DFT results

Al₆IrSi₂ (P31m, no. 157)
functional: r²SCAN
a: 6.657 Å
unit-cell parameter c: 3.746 Å

BaSi₄O₉ (P6̄c2, no. 188), Ti_Si (4-fold site), site fraction 1/8
functional: HSE06
a: 6.505 Å
unit-cell parameter c: 9.478 Å
doped-site bond distance d_avg, averaged over the 4 nearest neighbours: 1.801 Å
volumetric strain based on volume per atom: 2.952 %

MoUB₄ (Cmmm, no. 65), Hf_U, site fraction 1/4
functional: PBEsol
a: 7.271 Å
length of lattice vector b: 9.277 Å
unit-cell parameter c: 3.576 Å
doped-site bond distance d_avg, averaged over the 18 nearest neighbours: 2.772 Å
volumetric strain based on volume per atom: -1.417 %

hexagonal molybdenum monophosphide
functional: r²SCAN
a: 3.236 Å
unit-cell parameter c: 3.180 Å
measured: a = 3.23, c = 3.2 Å (WC type)

ordered CdS₀.₅Se₀.₅ (P4̄m2, no. 115)
functional: r²SCAN
a: 4.251 Å
unit-cell parameter c: 11.98 Å

W2Co3Pt4 (C2/m)
functional: PBEsol
a: 8.597 Å
length of lattice vector b: 3.770 Å
unit-cell parameter c: 7.963 Å
density: 18.10 g cm⁻³
average nearest-neighbor distance: 2.568 Å
β (conventional cell): 109.6 degrees

beta-plumbous oxide (Pbcm, no. 57), Ta_Pb, site fraction 1/16
functional: r2SCAN+rVV10
a: 5.970 Å
length of lattice vector b: 5.498 Å
unit-cell parameter c: 4.689 Å
doped-site bond distance d_avg, averaged over the 4 nearest neighbours: 1.953 Å
volumetric strain based on volume per atom: -0.265 %

ordered LaZn₂Ga₀.₅Al₁.₅ (P4̄m2, no. 115)
functional: r²SCAN
a: 4.313 Å
unit-cell parameter c: 10.66 Å